{"compound": "GaAlSe3", "space_group": "Cmc21", "method": "rev-vdW-DF2", "remark": "doubtful", "effective mass of electrons [mₑ]": 0.13}
{"compound": "Zn2BeCd3Se6", "space_group": "P3m1", "method": "hybrid DFT (HSE06)", "effective mass of electrons [mₑ]": 0.14}
{"compound": "pyrite-type SiN2", "system": "-1.2% equibiaxial strain in (001)", "method": "SCAN+rVV10", "effective mass of electrons [mₑ]": 0.66}
{"compound": "Ca4Cs4AsPSb2", "space_group": "Aem2, #39", "system": "at a pressure of 3 GPa", "method": "DFT (PBEsol)", "effective mass of electrons [mₑ]": 0.44}
{"compound": "MgSnPSb", "space_group": "I212121", "system": "on the lattice of MgSnPAs", "method": "DFT (r2SCAN)", "effective mass of electrons [mₑ]": 0.22}
{"compound": "ordered Al0.8Ga0.2N", "space_group": "I-4m2, #119", "method": "DFT (PBEsol)", "effective mass of electrons [mₑ]": 0.38}
{"compound": "KCs2HSe2O8", "space_group": "C2/m, #12", "method": "WC", "effective mass of electrons [mₑ]": 0.54}
{"compound": "LaCO", "space_group": "C2/m", "method": "optPBE-vdW", "remark": "doubtful", "effective mass of electrons [mₑ]": 1.57}
{"compound": "SnPb2S2Te", "space_group": "P3m1, #156", "method": "DFT (LDA)", "remark": "doubtful: the gap is so narrow that the bands may be inverted", "effective mass of electrons [mₑ]": 0.12}
{"compound": "PbHfO3", "space_group": "Ima2", "system": "+1.5% shear strain between [001] and [010]", "method": "hybrid DFT (HSE06)", "effective mass of electrons [mₑ]": 0.41}
{"compound": "C12H16NiO2Se8", "space_group": "P-1", "method": "TM", "effective mass of electrons [mₑ]": 1.75}
{"compound": "sodium orthoantimonate", "space_group": "P-43n, #218", "method": "DFT (LDA)", "effective mass of electrons [mₑ]": 0.39}
{"compound": "Be4CsAs3", "space_group": "P4/mmm, #123", "method": "DFT (PBEsol)", "effective mass of electrons [mₑ]": 0.35}
{"compound": "mercuric oxide", "space_group": "P3221, #154", "system": "uniaxial strain ε = +2% along [11-20]", "method": "rev-vdW-DF2", "remark": "doubtful: two programs disagree under rev-vdW-DF2", "effective mass of electrons [mₑ]": 1.87}
{"compound": "Ba2Al2O5", "space_group": "P4/mmm", "system": "at 20 GPa", "method": "vdW-DF2", "effective mass of electrons [mₑ]": 0.68}
{"compound": "BiScO3", "space_group": "C2/m, #12", "method": "DFT (PBEsol)", "effective mass of electrons [mₑ]": 0.80}